First-principles data

compound	symmetry	case	method	remark	result
TaC	Fm-3m	in shear on (001) along [110], other stresses relaxed	RPBE	the same calculation in r2SCAN missed its lab check; in r2SCAN an instability sets in before the peak	ideal shear strength (first maximum of the true stress) 33.8 GPa
rhombohedral Sb2Te3	R-3m	tetradymite structure, shear on the (0001) plane in the [1-100] direction, all other stress components relaxed	rev-vdW-DF2	the same calculation in r2SCAN+rVV10 missed its lab check	ideal shear strength (first maximum of the true stress) 0.62 GPa
hexagonal Ge3N4	P63/m	β-Si3N4-type phase, (01-10)[0001] slip system, shear with all other strains free to relax	HSE06 on r²SCAN geometries	the same calculation in r2SCAN missed its lab check	ideal shear strength (estimated at the r2SCAN peak strain) 13.5 GPa
cubic BeTe	F-43m	under (111)[1-10] shear, all other stress components relaxed	HSE06 on r²SCAN geometries	the same calculation in r2SCAN missed its lab check	ideal shear strength (estimated at the r2SCAN peak strain) 8.12 GPa
trigonal Pd2Al3	P-3m1	D5₁₃, shear plane (10-11), shear direction [-12-10], other five stress components held at zero	RPBE	the same calculation in r2SCAN missed its lab check; the indices depend on the axes' setting, which may be turned 180° about c from the usual one; in r2SCAN an instability sets in before the peak	ideal shear strength (first maximum of the true stress) 11.1 GPa
tetragonal Sn	I41/amd	white-tin-type structure, (110)[001] shear, other stresses relaxed	r²SCAN	this method missed its lab check; in r2SCAN an instability sets in before the peak	ideal shear strength (first maximum of the true stress) 2.33 GPa; τ_ideal/G 0.086
cubic BAs	F-43m	under (110)[1-10] shear, all other stress components relaxed	HSE06 on r²SCAN geometries	the same calculation in r2SCAN missed its lab check; a rough estimate, from a coarse k-mesh; another distortion may set in much earlier	ideal shear strength (estimated at the r2SCAN peak strain) 25.8 GPa
Fe	Im-3m	in shear on (112) along [11-1], other stresses relaxed	PBEsol	this method missed its lab check; functionals differ widely for this metal; in PBEsol an instability sets in before the peak	ideal shear strength (first maximum of the true stress) 17.3 GPa; τ_ideal/G 0.193
cubic BP	F-43m	under (111)[-1-12] shear, all other stress components relaxed	RPBE	the same calculation in r2SCAN missed its lab check	ideal shear strength (first maximum of the true stress) 36.1 GPa
cubic LiF	Fm-3m	under (111)[11-2] shear, all other stress components relaxed	r²SCAN	this method missed its lab check; in r2SCAN an instability sets in before the peak	ideal shear strength (first maximum of the true stress) 12.6 GPa; τ_ideal/G 0.238
tetragonal TaAl3	I4/mmm	D0₂₂, shear on (001) in the [010] direction under P = 8 GPa, remaining stresses relaxed, stress and strain relative to the hydrostatic reference	PBEsol	not checked against measurements; in r2SCAN an instability sets in before the peak	ideal shear strength (first maximum of the true stress) 21.8 GPa; engineering shear strain at peak shear stress 28 %
hexagonal Hf	P63/mmc	under (0001)[1-100] shear, all other stress components relaxed	r²SCAN	this method missed its lab check	ideal shear strength (first maximum of the true stress) 6.56 GPa; τ_ideal/G 0.105
Si	P63/mmc	hexagonal-diamond structure, in shear on (0001) along [2-1-10], other stresses relaxed	PBEsol	the same calculation in r2SCAN missed its lab check	ideal shear strength (first maximum of the true stress) 7.59 GPa
InP	F-43m	ordered alloy with As substituting for 1 of 8 P atoms, F-43m In8P7As cell, zero net charge, (111)[11-2] shear deformation with all other strains free to relax	r²SCAN	not checked against measurements; earlier instabilities weren't tested	ideal shear strength (first maximum of the true stress) 4.57 GPa; engineering shear strain at peak shear stress 38.5 %; Δτ_ideal/τ_ideal(pure host) -4.0 %
hexagonal Co	P63/mmc	under (11-22)[-1-123] shear, all other stress components relaxed	PBEsol	this method missed its lab check; the functionals may not fail in the same way	ideal shear strength (first maximum of the true stress) 12.7 GPa; τ_ideal/G 0.089
tetragonal W5Si3	I4/mcm	W5Si3 prototype, fully relaxed shear in the (110)[1-11] slip system	RPBE	the same calculation in r2SCAN missed its lab check	ideal shear strength (first maximum of the true stress) 16.6 GPa
GaP	F-43m	in shear on (111) along [1-10], other stresses relaxed	r²SCAN	this method missed its lab check	ideal shear strength (first maximum of the true stress) 9.54 GPa; τ_ideal/G 0.200
CoSi2	Fm-3m	fluorite-type structure, in shear on (111) along [11-2], other stresses relaxed	RPBE	the same calculation in r2SCAN missed its lab check; in r2SCAN an instability sets in before the peak	ideal shear strength (first maximum of the true stress) 17.6 GPa
Ge	Fd-3m	ordered alloy with Ga substituting for 1 of 16 Ge atoms, F-43m Ge15Ga cell, zero net charge, (111)[11-2] shear deformation with all other strains free to relax	r²SCAN	not checked against measurements; earlier instabilities weren't tested	ideal shear strength (first maximum of the true stress) 6.20 GPa; engineering shear strain at peak shear stress 28 %; Δτ_ideal/τ_ideal(pure host) 0.1 %
GaN	P63mc	ordered alloy with Sc substituting for 1 of 6 Ga atoms, hexagonal wurtzite, P31m-symmetric Ga5ScN6 cell with no net charge, shear deformation in the (10-10)[-12-10] system, otherwise stress-free	RPBE	not checked against measurements; earlier instabilities weren't tested	ideal shear strength (first maximum of the true stress) 13.7 GPa; engineering shear strain at peak shear stress 28 %; Δτ_ideal/τ_ideal(pure host) -26.3 %